Relaxed structures from a DFT study of a Ga vacancy near the interface of pseudomorphic Al0.25Ga0.75N on GaN(0001)

They can include metastable forms and reference structures, such as a clean host or a free molecule. Learned potentials proposed many of the starting structures, and made any amorphous part.

A periodic cell (Al20Ga139N160, net moment 3 μB), relaxed in r2SCAN:
319
Lattice="12.7344 0 0 0 11.0283 0 0 0 25.7721" pbc="T T T"
N -0.001 1.839 0.704
N 3.183 1.843 0.656
N 6.366 1.841 0.711
N 9.549 1.843 0.656
N 1.591 4.591 0.703
N 4.777 4.597 0.71
N 7.956 4.597 0.71
N 11.141 4.591 0.703
N -0.001 7.348 0.666
N 3.181 7.355 0.711
N 6.366 7.356 0.666
N 9.551 7.354 0.711
N 1.589 10.105 0.702
N 4.771 10.111 0.713
N 7.962 10.111 0.712
N 11.143 10.105 0.701
Ga 1.588 0.926 1.324
Ga 4.765 0.926 1.336
Ga 7.966 0.926 1.336
Ga 11.144 0.926 1.321
Ga -0.001 3.663 1.339
Ga 3.183 3.671 1.333
Ga 6.366 3.678 1.347
Ga 9.549 3.671 1.333
Ga 1.586 6.43 1.337
Ga 4.779 6.439 1.335
Ga 7.953 6.439 1.335
Ga 11.146 6.43 1.337
Ga -0.001 9.182 1.333
Ga 3.178 9.193 1.349
Ga 6.366 9.189 1.336
Ga 9.554 9.193 1.348
N 1.75 0.829 3.234
N 10.977 0.827 3.232
N 12.732 3.85 3.246
N 4.778 0.926 3.293
N 7.953 0.926 3.293
N 3.193 3.681 3.292
N 6.366 3.681 3.299
N 9.538 3.681 3.291
N 1.596 6.436 3.295
N 4.78 6.438 3.292
N 7.952 6.438 3.292
N 11.136 6.434 3.295
N -0.001 9.174 3.292
N 3.184 9.186 3.301
N 6.366 9.194 3.293
N 9.548 9.185 3.301
Ga 6.365 1.845 3.933
Ga 3.188 1.861 3.949
Ga 9.541 1.862 3.95
Ga 1.613 4.589 3.946
Ga 4.779 4.602 3.932
Ga 7.952 4.602 3.932
Ga 11.117 4.588 3.947
Ga -0.001 7.338 3.934
Ga 9.544 7.35 3.933
Ga 3.188 7.351 3.933
Ga 6.366 7.359 3.934
Ga 1.574 10.093 3.945
Ga 4.772 10.116 3.929
Ga 7.96 10.115 3.929
Ga 11.158 10.09 3.945
N 3.192 1.844 5.893
N 6.366 1.842 5.888
N 9.54 1.844 5.893
N 1.6 4.603 5.892
N 4.775 4.598 5.888
N 7.957 4.598 5.888
N 11.132 4.603 5.893
N -0.001 7.352 5.89
N 3.186 7.353 5.888
N 6.366 7.355 5.888
N 9.546 7.353 5.888
N 1.592 10.1 5.891
N 4.775 10.113 5.886
N 7.957 10.113 5.886
N 11.14 10.1 5.891
N -0.001 1.84 6.065
Ga 1.607 0.91 6.506
Ga 4.779 0.92 6.526
Ga 7.953 0.92 6.526
Ga 11.124 0.91 6.506
Ga 3.185 3.68 6.533
Ga 6.366 3.679 6.527
Ga 9.546 3.68 6.533
Ga 12.733 3.698 6.508
Ga 1.594 6.439 6.527
Ga 4.776 6.434 6.526
Ga 7.956 6.434 6.526
Ga 11.138 6.439 6.527
Ga -0.001 9.189 6.532
Ga 3.187 9.189 6.525
Ga 6.366 9.193 6.523
Ga 9.544 9.189 6.526
N 1.598 0.916 8.477
N 4.776 0.92 8.48
N 7.955 0.92 8.48
N 11.133 0.916 8.477
N 3.184 3.679 8.484
N 6.366 3.678 8.483
N 9.548 3.679 8.484
N 12.733 3.687 8.481
N 1.592 6.437 8.48
N 4.775 6.434 8.48
N 7.957 6.435 8.48
N 11.14 6.437 8.48
N 3.184 9.191 8.482
N 6.366 9.192 8.478
N 9.547 9.191 8.482
N 12.733 9.191 8.483
Ga -0.001 1.838 9.098
Ga 3.184 1.839 9.115
Ga 6.366 1.839 9.118
Ga 9.548 1.839 9.115
Ga 1.593 4.599 9.117
Ga 4.774 4.598 9.119
Ga 7.957 4.598 9.12
Ga 11.139 4.599 9.117
Ga -0.001 7.353 9.117
Ga 3.184 7.353 9.118
Ga 6.366 7.355 9.115
Ga 9.548 7.353 9.118
Ga 1.591 10.11 9.116
Ga 4.776 10.112 9.117
Ga 7.956 10.112 9.117
Ga 11.141 10.11 9.116
N -0.001 1.837 11.062
N 3.183 1.84 11.067
N 6.366 1.837 11.073
N 9.549 1.84 11.067
N 1.593 4.598 11.073
N 4.772 4.598 11.074
N 7.959 4.598 11.074
N 11.138 4.598 11.073
N -0.001 7.353 11.068
N 3.183 7.351 11.073
N 6.366 7.354 11.067
N 9.549 7.351 11.073
N 1.589 10.111 11.072
N 4.777 10.112 11.072
N 7.955 10.112 11.072
N 11.143 10.111 11.072
Ga 1.59 0.922 11.707
Ga 4.772 0.921 11.711
Ga 7.959 0.921 11.711
Ga 11.142 0.922 11.707
Ga 3.182 3.676 11.711
Ga 6.366 3.678 11.701
Ga 9.549 3.676 11.711
Ga 12.733 3.676 11.696
Ga 1.589 6.436 11.712
Ga 4.776 6.436 11.712
Ga 7.956 6.436 11.712
Ga 11.143 6.436 11.712
Ga 3.183 9.192 11.7
Ga 6.366 9.19 11.711
Ga 9.549 9.192 11.7
Ga 12.733 9.19 11.71
N 6.366 3.677 13.648
N 12.733 3.677 13.644
N 3.182 9.192 13.646
N 9.549 9.192 13.646
N 1.621 0.939 13.667
N 4.743 0.938 13.67
N 7.989 0.938 13.67
N 11.111 0.939 13.667
N 3.182 3.642 13.67
N 9.549 3.642 13.67
N 1.56 6.452 13.67
N 4.805 6.453 13.671
N 7.926 6.452 13.671
N 11.172 6.452 13.67
N 6.366 9.156 13.67
N 12.733 9.156 13.67
Al 3.182 1.839 14.273
Ga 6.366 1.84 14.287
Al 9.55 1.839 14.273
Ga 12.733 1.84 14.285
Ga 1.59 4.596 14.285
Ga 4.774 4.596 14.287
Ga 7.957 4.596 14.287
Ga 11.142 4.596 14.285
Al -0.001 7.354 14.274
Ga 3.182 7.354 14.287
Al 6.366 7.354 14.274
Ga 9.55 7.354 14.287
Ga 1.591 10.111 14.285
Ga 4.774 10.11 14.287
Ga 7.958 10.111 14.287
Ga 11.141 10.111 14.285
N 3.182 1.839 16.166
N 9.55 1.839 16.166
N -0.001 1.875 16.241
N 6.366 1.875 16.242
N 1.559 4.578 16.241
N 4.805 4.579 16.242
N 7.927 4.578 16.242
N 11.172 4.578 16.241
N -0.001 7.354 16.167
N 3.183 7.389 16.242
N 6.366 7.354 16.168
N 9.55 7.389 16.242
N 1.622 10.093 16.241
N 4.743 10.092 16.242
N 7.989 10.093 16.242
N 11.11 10.093 16.241
Ga 1.597 0.924 16.846
Ga 4.768 0.924 16.846
Ga 7.964 0.924 16.846
Ga 11.135 0.924 16.846
Ga 3.182 3.67 16.846
Al 6.366 3.677 16.842
Ga 9.55 3.67 16.846
Al 12.733 3.677 16.841
Ga 1.584 6.438 16.846
Ga 4.78 6.438 16.847
Ga 7.952 6.438 16.847
Ga 11.147 6.438 16.846
Al 3.182 9.191 16.842
Ga 6.366 9.184 16.847
Al 9.549 9.191 16.842
Ga 12.733 9.184 16.846
N 6.366 3.677 18.733
N 12.733 3.677 18.733
N 3.182 9.191 18.733
N 9.549 9.191 18.733
N 1.624 0.939 18.802
N 4.741 0.939 18.802
N 7.991 0.939 18.802
N 11.108 0.939 18.802
N 3.182 3.639 18.802
N 9.549 3.639 18.802
N 1.558 6.453 18.802
N 4.807 6.454 18.803
N 7.924 6.453 18.803
N 11.174 6.453 18.802
N 6.366 9.153 18.803
N 12.733 9.153 18.802
Ga -0.001 1.846 19.406
Al 3.183 1.839 19.406
Ga 6.366 1.846 19.407
Al 9.549 1.839 19.406
Ga 1.585 4.593 19.407
Ga 4.78 4.593 19.407
Ga 7.952 4.593 19.407
Ga 11.147 4.593 19.407
Al -0.001 7.353 19.405
Ga 3.183 7.36 19.407
Al 6.366 7.354 19.407
Ga 9.55 7.36 19.407
Ga 1.596 10.107 19.407
Ga 4.769 10.107 19.408
Ga 7.963 10.107 19.408
Ga 11.135 10.107 19.407
N 3.183 1.839 21.294
N 9.549 1.839 21.294
N -0.001 7.352 21.294
N 6.366 7.354 21.296
N -0.001 1.877 21.364
N 6.366 1.877 21.365
N 1.558 4.577 21.364
N 4.808 4.578 21.364
N 7.924 4.577 21.364
N 11.174 4.577 21.364
N 3.183 7.391 21.365
N 9.549 7.391 21.365
N 1.624 10.091 21.364
N 4.742 10.091 21.365
N 7.99 10.091 21.365
N 11.108 10.09 21.364
Ga 1.598 0.923 21.967
Ga 4.768 0.923 21.969
Ga 7.963 0.923 21.969
Ga 11.134 0.923 21.967
Ga 3.183 3.67 21.967
Al 6.366 3.677 21.971
Ga 9.549 3.67 21.967
Al 12.733 3.677 21.968
Ga 1.584 6.438 21.969
Ga 4.781 6.438 21.97
Ga 7.951 6.438 21.97
Ga 11.148 6.438 21.969
Ga -0.001 9.182 21.967
Al 3.183 9.191 21.97
Ga 6.366 9.184 21.971
Al 9.549 9.191 21.97
N 1.626 0.939 23.923
N 4.74 0.94 23.925
N 7.992 0.94 23.925
N 11.106 0.939 23.923
N 3.184 3.637 23.922
N 9.548 3.637 23.922
N 6.366 3.677 23.863
N 12.733 3.677 23.86
N 1.556 6.454 23.925
N 4.809 6.455 23.927
N 7.923 6.455 23.927
N 11.176 6.454 23.925
N 12.733 9.148 23.922
N 3.183 9.19 23.862
N 6.366 9.152 23.928
N 9.548 9.19 23.862
Ga -0.001 1.843 24.518
Al 3.184 1.84 24.533
Ga 6.366 1.843 24.53
Al 9.548 1.84 24.533
Ga 1.588 4.593 24.525
Ga 4.778 4.594 24.529
Ga 7.954 4.594 24.529
Ga 11.144 4.593 24.525
Al -0.001 7.351 24.539
Ga 3.182 7.357 24.531
Al 6.366 7.354 24.539
Ga 9.55 7.357 24.53
Ga 1.594 10.105 24.524
Ga 4.77 10.109 24.531
Ga 7.962 10.109 24.531
Ga 11.138 10.105 24.524

A periodic cell (Al20Ga139N160, charge +1, net moment 4 μB), relaxed in r2SCAN:
319
Lattice="12.7344 0 0 0 11.0283 0 0 0 25.7721" pbc="T T T"
N -0.001 1.838 0.719
N 3.188 1.845 0.65
N 6.366 1.843 0.707
N 9.544 1.845 0.651
N 1.595 4.595 0.697
N 4.777 4.597 0.707
N 7.955 4.597 0.707
N 11.136 4.595 0.697
N 12.733 7.348 0.663
N 3.183 7.354 0.707
N 6.366 7.356 0.663
N 9.549 7.354 0.707
N 1.59 10.1 0.695
N 4.771 10.111 0.709
N 7.96 10.111 0.709
N 11.142 10.1 0.695
Ga 1.602 0.918 1.282
Ga 4.771 0.924 1.323
Ga 7.961 0.924 1.324
Ga 11.13 0.919 1.282
Ga 3.186 3.673 1.322
Ga 6.366 3.678 1.338
Ga 9.546 3.673 1.322
Ga 12.733 3.679 1.298
Ga 1.588 6.436 1.324
Ga 4.781 6.439 1.327
Ga 7.95 6.438 1.327
Ga 11.143 6.436 1.324
Ga 3.183 9.189 1.336
Ga 6.366 9.187 1.328
Ga 9.548 9.19 1.336
Ga 12.733 9.181 1.321
N 1.804 0.799 3.208
N 10.928 0.799 3.208
N 12.733 3.915 3.221
N 4.78 0.921 3.286
N 7.95 0.921 3.286
N 3.192 3.68 3.288
N 6.366 3.679 3.295
N 9.54 3.68 3.288
N 1.595 6.441 3.288
N 4.78 6.438 3.287
N 7.952 6.437 3.287
N 11.136 6.441 3.288
N -0.001 9.177 3.288
N 3.188 9.185 3.294
N 6.366 9.192 3.288
N 9.543 9.185 3.294
Ga 6.366 1.847 3.932
Ga 4.785 4.605 3.931
Ga 7.947 4.605 3.931
Ga 3.195 7.349 3.932
Ga 9.537 7.349 3.932
Ga 12.733 7.339 3.934
Ga 6.366 7.358 3.932
Ga 4.778 10.111 3.928
Ga 7.954 10.112 3.928
Ga 3.22 1.871 3.954
Ga 9.511 1.87 3.954
Ga 1.638 4.611 3.952
Ga 11.093 4.612 3.952
Ga 1.582 10.062 3.95
Ga 11.15 10.062 3.951
N 3.191 1.845 5.891
N 6.366 1.842 5.884
N 9.541 1.845 5.891
N 1.6 4.602 5.891
N 4.774 4.597 5.885
N 7.958 4.597 5.885
N 11.132 4.602 5.891
N -0.001 7.352 5.887
N 3.186 7.352 5.884
N 6.366 7.354 5.885
N 9.546 7.353 5.884
N 1.591 10.1 5.89
N 4.775 10.113 5.883
N 7.957 10.113 5.883
N 11.141 10.1 5.89
N 12.733 1.84 6.139
Ga 1.635 0.895 6.534
Ga 4.785 0.917 6.532
Ga 7.947 0.917 6.532
Ga 11.096 0.894 6.534
Ga 3.189 3.682 6.542
Ga 6.366 3.68 6.53
Ga 9.542 3.682 6.541
Ga 12.733 3.73 6.536
Ga 1.596 6.445 6.533
Ga 4.778 6.434 6.529
Ga 7.954 6.434 6.529
Ga 11.136 6.445 6.533
Ga 3.193 9.185 6.531
Ga 6.366 9.191 6.526
Ga 9.538 9.185 6.531
Ga 12.733 9.186 6.541
N 1.597 0.916 8.486
N 4.776 0.92 8.479
N 7.956 0.92 8.479
N 11.134 0.916 8.486
N 3.184 3.679 8.485
N 6.366 3.678 8.481
N 9.548 3.679 8.485
N 12.733 3.687 8.489
N 1.592 6.436 8.48
N 4.774 6.435 8.478
N 7.957 6.435 8.478
N 11.14 6.436 8.48
N 3.184 9.191 8.481
N 6.366 9.193 8.476
N 9.548 9.191 8.481
N 12.733 9.191 8.484
Ga 3.189 1.841 9.126
Ga 6.366 1.84 9.125
Ga 9.543 1.841 9.126
Ga 12.733 1.838 9.119
Ga 1.597 4.602 9.129
Ga 4.776 4.599 9.125
Ga 7.956 4.599 9.125
Ga 11.134 4.602 9.129
Ga -0.001 7.351 9.125
Ga 3.185 7.352 9.124
Ga 6.366 7.355 9.12
Ga 9.546 7.352 9.124
Ga 1.592 10.104 9.128
Ga 4.777 10.111 9.123
Ga 7.955 10.111 9.123
Ga 11.14 10.104 9.128
N -0.001 1.837 11.069
N 3.183 1.84 11.071
N 6.366 1.837 11.074
N 9.549 1.84 11.07
N 1.593 4.598 11.076
N 4.772 4.598 11.075
N 7.96 4.598 11.075
N 11.138 4.598 11.076
N -0.001 7.353 11.07
N 3.183 7.351 11.074
N 6.366 7.354 11.067
N 9.549 7.351 11.074
N 1.589 10.111 11.075
N 4.777 10.112 11.073
N 7.955 10.112 11.073
N 11.143 10.111 11.075
Ga 1.592 0.922 11.717
Ga 4.774 0.92 11.718
Ga 7.958 0.92 11.718
Ga 11.14 0.922 11.717
Ga 3.184 3.676 11.719
Ga 6.366 3.678 11.707
Ga 9.548 3.676 11.719
Ga 12.733 3.677 11.706
Ga 1.59 6.437 11.719
Ga 4.777 6.436 11.717
Ga 7.955 6.436 11.717
Ga 11.142 6.437 11.719
Ga 3.184 9.191 11.707
Ga 6.366 9.19 11.716
Ga 9.548 9.191 11.707
Ga 12.733 9.189 11.719
N 6.366 3.677 13.649
N 12.733 3.677 13.649
N 3.182 9.192 13.649
N 9.549 9.192 13.649
N 1.621 0.939 13.672
N 4.743 0.938 13.673
N 7.989 0.938 13.672
N 11.111 0.938 13.672
N 3.182 3.642 13.673
N 9.549 3.642 13.673
N 1.56 6.452 13.673
N 4.805 6.453 13.672
N 7.927 6.452 13.672
N 11.172 6.452 13.673
N 6.366 9.156 13.672
N 12.733 9.156 13.673
Ga -0.001 1.84 14.292
Al 3.182 1.839 14.278
Ga 6.366 1.84 14.292
Al 9.55 1.839 14.278
Ga 1.59 4.596 14.291
Ga 4.775 4.597 14.291
Ga 7.957 4.596 14.291
Ga 11.142 4.596 14.291
Al -0.001 7.353 14.279
Ga 3.183 7.354 14.292
Al 6.366 7.354 14.278
Ga 9.549 7.354 14.292
Ga 1.591 10.111 14.291
Ga 4.774 10.11 14.291
Ga 7.958 10.11 14.291
Ga 11.141 10.111 14.291
N 3.182 1.839 16.17
N 9.55 1.839 16.17
N -0.001 1.875 16.245
N 6.366 1.875 16.245
N 1.559 4.578 16.245
N 4.805 4.579 16.245
N 7.927 4.578 16.245
N 11.172 4.578 16.245
N -0.001 7.354 16.171
N 3.183 7.389 16.245
N 6.366 7.353 16.169
N 9.55 7.389 16.245
N 1.621 10.093 16.245
N 4.743 10.092 16.245
N 7.989 10.093 16.245
N 11.11 10.093 16.245
Ga 1.597 0.924 16.849
Ga 4.768 0.924 16.849
Ga 7.964 0.924 16.849
Ga 11.135 0.924 16.849
Ga 3.182 3.67 16.849
Al 6.366 3.677 16.844
Ga 9.549 3.67 16.849
Al 12.733 3.677 16.845
Ga 1.585 6.438 16.849
Ga 4.78 6.438 16.849
Ga 7.951 6.438 16.849
Ga 11.147 6.438 16.849
Al 3.182 9.191 16.845
Ga 6.366 9.184 16.849
Al 9.549 9.191 16.845
Ga 12.733 9.185 16.849
N 6.366 3.677 18.735
N 12.733 3.677 18.737
N 3.182 9.191 18.736
N 9.549 9.191 18.736
N 1.623 0.939 18.806
N 4.741 0.939 18.805
N 7.991 0.939 18.805
N 11.108 0.939 18.806
N 3.182 3.639 18.806
N 9.549 3.639 18.806
N 1.558 6.453 18.805
N 4.807 6.454 18.805
N 7.924 6.453 18.805
N 11.174 6.453 18.805
N 6.366 9.153 18.805
N 12.733 9.153 18.806
Ga -0.001 1.846 19.407
Al 3.183 1.839 19.406
Ga 6.366 1.846 19.406
Al 9.549 1.839 19.406
Ga 1.585 4.593 19.406
Ga 4.78 4.594 19.406
Ga 7.951 4.593 19.406
Ga 11.147 4.593 19.406
Al -0.001 7.353 19.404
Ga 3.183 7.36 19.406
Al 6.366 7.354 19.406
Ga 9.549 7.36 19.406
Ga 1.597 10.107 19.406
Ga 4.769 10.107 19.406
Ga 7.963 10.107 19.406
Ga 11.135 10.107 19.406
N 3.183 1.839 21.297
N 9.549 1.839 21.297
N -0.001 7.352 21.294
N 6.366 7.354 21.297
N -0.001 1.877 21.369
N 6.366 1.878 21.365
N 1.558 4.577 21.367
N 4.808 4.578 21.365
N 7.924 4.578 21.365
N 11.174 4.577 21.367
N 3.183 7.391 21.365
N 9.549 7.391 21.366
N 1.624 10.091 21.367
N 4.742 10.091 21.366
N 7.99 10.091 21.366
N 11.108 10.091 21.367
Ga 1.598 0.923 21.963
Ga 4.77 0.923 21.963
Ga 7.962 0.923 21.963
Ga 11.134 0.923 21.963
Ga 3.184 3.671 21.961
Al 6.366 3.677 21.966
Ga 9.547 3.671 21.961
Al 12.733 3.678 21.965
Ga 1.585 6.439 21.963
Ga 4.781 6.438 21.965
Ga 7.951 6.438 21.965
Ga 11.147 6.439 21.963
Al 3.184 9.19 21.965
Ga 6.366 9.184 21.966
Al 9.547 9.19 21.965
Ga 12.733 9.182 21.961
N 1.626 0.939 23.928
N 4.741 0.939 23.923
N 7.99 0.939 23.923
N 11.106 0.939 23.928
N 3.185 3.638 23.92
N 9.546 3.638 23.92
N 6.366 3.677 23.862
N 12.733 3.677 23.865
N 1.557 6.455 23.923
N 4.81 6.455 23.925
N 7.922 6.454 23.926
N 11.175 6.456 23.924
N 12.733 9.147 23.92
N 3.185 9.19 23.86
N 6.366 9.152 23.926
N 9.546 9.19 23.86
Al 3.188 1.842 24.521
Ga 6.366 1.844 24.521
Al 9.544 1.842 24.521
Ga 12.733 1.842 24.506
Ga 1.593 4.597 24.512
Ga 4.78 4.596 24.521
Ga 7.952 4.595 24.521
Ga 11.139 4.597 24.512
Al -0.001 7.35 24.53
Ga 3.184 7.357 24.521
Al 6.366 7.354 24.532
Ga 9.548 7.357 24.521
Ga 1.595 10.1 24.511
Ga 4.771 10.108 24.522
Ga 7.96 10.108 24.522
Ga 11.137 10.1 24.511

A periodic cell (Al20Ga139N160, charge +4, net moment 1 μB), relaxed in r2SCAN:
319
Lattice="12.7344 0 0 0 11.0283 0 0 0 25.7721" pbc="T T T"
N 9.493 1.86 0.648
N 3.119 1.824 0.719
N 6.329 1.842 0.714
N 12.714 1.868 0.715
N 1.582 4.599 0.699
N 4.754 4.593 0.712
N 7.932 4.599 0.701
N 11.116 4.605 0.688
N 12.724 7.35 0.664
N 3.171 7.364 0.709
N 6.35 7.358 0.658
N 9.535 7.359 0.704
N 4.759 10.113 0.713
N 7.944 10.111 0.704
N 11.129 10.089 0.716
Ga 11.105 0.928 0.84
N 1.572 10.134 0.753
Ga 4.735 0.917 1.323
Ga 7.914 0.914 1.292
Ga 3.167 3.674 1.323
Ga 6.343 3.68 1.324
Ga 9.526 3.7 1.283
Ga 12.713 3.709 1.282
Ga 1.587 6.437 1.305
Ga 4.768 6.437 1.312
Ga 7.93 6.443 1.298
Ga 11.129 6.444 1.303
Ga 0.001 9.168 1.303
Ga 3.18 9.193 1.324
Ga 6.347 9.183 1.315
Ga 9.517 9.186 1.307
Ga 1.522 0.933 1.357
N 12.732 3.919 3.208
N 4.715 0.912 3.295
N 7.937 0.908 3.267
N 3.181 3.658 3.297
N 6.36 3.669 3.291
N 9.542 3.692 3.261
N 1.612 6.433 3.28
N 4.78 6.431 3.28
N 7.941 6.444 3.269
N 11.129 6.443 3.281
N 0.022 9.154 3.279
N 3.189 9.197 3.29
N 6.366 9.195 3.284
N 9.541 9.202 3.278
N 1.411 0.972 3.501
Ga 6.297 1.842 3.926
Ga 1.641 4.605 3.931
Ga 4.778 4.602 3.93
Ga 7.909 4.637 3.924
Ga 11.106 4.613 3.93
Ga 0.02 7.278 3.929
Ga 3.209 7.343 3.925
Ga 9.517 7.318 3.923
Ga 6.354 7.361 3.93
Ga 4.783 10.105 3.94
Ga 7.939 10.102 3.942
Ga 3.195 1.873 4.005
Ga 9.237 2.018 4.016
Ga 11.159 9.763 4.026
Ga 1.613 9.989 3.987
N 0.205 1.24 4.146
N 0.177 1.433 5.409
N 3.257 1.843 5.92
N 6.406 1.831 5.871
N 9.582 1.839 5.851
N 1.631 4.585 5.877
N 4.796 4.586 5.88
N 7.98 4.585 5.87
N 11.145 4.589 5.871
N 0.016 7.332 5.878
N 3.217 7.335 5.874
N 6.384 7.345 5.878
N 9.553 7.347 5.869
N 1.636 10.043 5.899
N 4.802 10.103 5.886
N 7.976 10.103 5.88
N 11.158 10.063 5.877
Ga 11.136 0.873 6.445
Ga 1.757 0.838 6.534
Ga 6.384 3.67 6.54
Ga 4.806 6.417 6.542
Ga 7.96 6.424 6.542
Ga 1.639 6.462 6.547
Ga 11.135 6.469 6.545
Ga 6.382 9.172 6.543
Ga 4.84 0.9 6.56
Ga 7.957 0.889 6.555
Ga 3.232 3.677 6.57
Ga 9.556 3.695 6.563
Ga 0.024 3.966 6.614
Ga 0.043 9.153 6.573
Ga 3.25 9.15 6.559
Ga 9.524 9.164 6.562
N 1.612 0.914 8.438
N 11.19 0.926 8.373
N 4.806 0.91 8.488
N 7.989 0.914 8.474
N 0.02 3.673 8.466
N 3.207 3.674 8.492
N 6.388 3.669 8.477
N 9.569 3.67 8.476
N 1.61 6.426 8.477
N 4.795 6.427 8.479
N 7.979 6.427 8.476
N 11.159 6.426 8.473
N 0.021 9.179 8.484
N 3.209 9.182 8.488
N 6.39 9.184 8.478
N 9.572 9.187 8.481
Ga 0.028 1.822 9.112
Ga 3.216 1.835 9.138
Ga 6.393 1.836 9.147
Ga 9.581 1.831 9.116
Ga 4.804 4.595 9.147
Ga 7.969 4.594 9.143
Ga 0.018 7.339 9.148
Ga 3.21 7.343 9.149
Ga 6.385 7.347 9.139
Ga 9.563 7.345 9.147
Ga 1.617 10.097 9.139
Ga 4.804 10.102 9.149
Ga 7.972 10.103 9.146
Ga 11.166 10.109 9.119
Ga 1.639 4.599 9.159
Ga 11.138 4.599 9.155
N 0.016 1.832 11.043
N 9.577 1.831 11.047
N 3.198 1.832 11.066
N 6.387 1.832 11.079
N 1.607 4.592 11.08
N 4.79 4.592 11.08
N 7.979 4.592 11.076
N 11.157 4.593 11.075
N 0.014 7.349 11.073
N 3.197 7.344 11.081
N 6.383 7.348 11.072
N 9.567 7.347 11.077
N 1.605 10.11 11.069
N 4.795 10.105 11.082
N 7.973 10.108 11.076
N 11.161 10.117 11.052
Ga 1.608 0.918 11.728
Ga 4.791 0.915 11.733
Ga 7.981 0.917 11.729
Ga 11.159 0.918 11.727
Ga 0.015 3.669 11.72
Ga 3.202 3.668 11.735
Ga 6.383 3.673 11.726
Ga 9.563 3.666 11.73
Ga 1.604 6.434 11.74
Ga 4.793 6.431 11.737
Ga 7.971 6.431 11.735
Ga 11.157 6.433 11.739
Ga 0.013 9.19 11.726
Ga 3.199 9.187 11.723
Ga 6.383 9.183 11.736
Ga 9.568 9.191 11.716
N 0.008 3.671 13.65
N 9.563 9.19 13.649
N 1.629 0.937 13.671
N 4.753 0.936 13.677
N 8.003 0.936 13.673
N 11.123 0.936 13.67
N 3.192 3.638 13.677
N 9.561 3.636 13.673
N 6.377 3.674 13.657
N 1.568 6.449 13.681
N 4.815 6.45 13.68
N 7.938 6.449 13.679
N 11.182 6.448 13.679
N 0.007 9.155 13.671
N 3.19 9.189 13.655
N 6.378 9.153 13.68
Ga 0.009 1.836 14.306
Al 3.192 1.836 14.289
Ga 6.377 1.836 14.303
Al 9.561 1.836 14.29
Ga 1.599 4.592 14.304
Ga 4.784 4.594 14.304
Ga 7.968 4.593 14.304
Ga 11.151 4.591 14.303
Al 0.008 7.352 14.29
Ga 3.192 7.352 14.305
Al 6.376 7.351 14.291
Ga 9.559 7.353 14.303
Ga 1.599 10.108 14.302
Ga 4.783 10.107 14.303
Ga 7.97 10.108 14.302
Ga 11.151 10.109 14.303
N 3.185 1.837 16.178
N 9.555 1.837 16.179
N 0.003 7.354 16.178
N 6.37 7.352 16.179
N 0.002 1.873 16.255
N 6.371 1.872 16.252
N 1.562 4.576 16.253
N 4.808 4.577 16.253
N 7.932 4.576 16.253
N 11.176 4.576 16.253
N 3.186 7.388 16.253
N 9.554 7.39 16.253
N 1.624 10.092 16.253
N 4.747 10.091 16.252
N 7.993 10.092 16.253
N 11.115 10.093 16.253
Ga 1.6 0.923 16.858
Ga 4.771 0.922 16.854
Ga 7.967 0.923 16.857
Ga 11.138 0.923 16.86
Al 0.002 3.675 16.855
Ga 3.185 3.668 16.855
Al 6.368 3.676 16.851
Ga 9.553 3.668 16.857
Ga 1.588 6.437 16.855
Ga 4.783 6.436 16.856
Ga 7.954 6.437 16.854
Ga 11.151 6.438 16.853
Ga 0.002 9.184 16.857
Al 3.185 9.191 16.851
Ga 6.368 9.183 16.854
Al 9.553 9.192 16.853
N 6.361 3.677 18.744
N 3.18 9.192 18.745
N 9.549 9.193 18.749
N 1.619 0.94 18.819
N 4.737 0.939 18.813
N 7.988 0.941 18.818
N 11.106 0.939 18.823
N 3.18 3.639 18.813
N 9.546 3.638 18.818
N 12.731 3.675 18.75
N 1.556 6.453 18.814
N 4.803 6.453 18.814
N 7.922 6.454 18.812
N 11.172 6.454 18.812
N 6.362 9.154 18.814
N 12.73 9.155 18.819
Al 3.18 1.84 19.407
Ga 6.359 1.846 19.405
Al 9.545 1.839 19.412
Ga 12.73 1.845 19.412
Ga 1.586 4.594 19.406
Ga 4.775 4.594 19.407
Ga 7.945 4.594 19.402
Ga 11.143 4.595 19.402
Ga 3.181 7.361 19.407
Al 6.361 7.354 19.405
Ga 9.546 7.358 19.402
Al 12.731 7.353 19.405
Ga 1.595 10.107 19.406
Ga 4.765 10.109 19.408
Ga 7.957 10.107 19.403
Ga 11.133 10.107 19.412
N 3.173 1.841 21.305
N 9.541 1.838 21.32
N 6.355 7.355 21.302
N 12.727 7.355 21.304
N 6.35 1.878 21.374
N 12.723 1.877 21.394
N 1.554 4.579 21.375
N 4.795 4.578 21.375
N 7.911 4.58 21.37
N 11.165 4.583 21.372
N 3.176 7.396 21.376
N 9.54 7.391 21.37
N 1.618 10.093 21.377
N 4.731 10.095 21.378
N 7.978 10.092 21.372
N 11.102 10.094 21.395
Ga 7.94 0.921 21.947
Ga 9.535 3.684 21.942
Ga 11.138 6.444 21.95
Ga 1.597 0.921 21.951
Ga 4.754 0.925 21.965
Ga 11.124 0.925 21.958
Ga 3.176 3.669 21.962
Al 6.352 3.679 21.96
Al 12.726 3.69 21.951
Ga 1.582 6.44 21.954
Ga 4.771 6.438 21.957
Ga 7.939 6.44 21.951
Ga 0.002 9.182 21.952
Al 3.175 9.193 21.967
Ga 6.352 9.184 21.955
Al 9.532 9.188 21.952
N 1.617 0.938 23.936
N 4.712 0.943 23.945
N 7.958 0.939 23.924
N 3.169 3.628 23.941
N 6.347 3.678 23.867
N 9.528 3.654 23.918
N 12.722 3.696 23.862
N 1.549 6.458 23.928
N 4.794 6.454 23.93
N 7.906 6.459 23.925
N 11.164 6.464 23.925
N 0.001 9.148 23.938
N 3.165 9.198 23.879
N 6.348 9.154 23.928
N 9.525 9.187 23.862
N 11.089 0.944 24
Ga 0.024 1.873 24.448
Al 3.162 1.838 24.546
Ga 6.333 1.848 24.509
Al 9.487 1.867 24.465
Ga 1.589 4.606 24.5
Ga 4.761 4.598 24.511
Ga 7.926 4.605 24.5
Ga 11.123 4.609 24.487
Ga 9.53 7.349 24.501
Al 12.728 7.345 24.518
Ga 3.175 7.36 24.509
Al 6.348 7.356 24.518
Ga 1.588 10.115 24.524
Ga 4.759 10.111 24.514
Ga 7.935 10.107 24.5
Ga 11.126 10.06 24.453
